Compound  Space group  Theory  Remark  Result
CdLiTeI  R3m  PET-OMat-S+D3(BJ) (machine-learned potential)  -  elastic constant C44 5.70 GPa; Poisson's ratio (Hill average) 0.367; longitudinal speed of sound in a polycrystal 2.726 km/s; transverse speed of sound in a polycrystal 1.251 km/s; elastic Debye temperature 130.5 K
Ag$_{3}$HfS$_{4}$  P$\bar{4}$3m  vdW-DF2  -  energy of formation -0.7 eV/atom
ordered Sr$_{0.5}$Ca$_{0.5}$AuP  Imm2  MS-B86bl  -  volume 22 Å³/atom
InK$_{3}$P$_{2}$  Ibam  DFT-PBEsol  without LO-TO splitting  top optical phonon 270 cm-1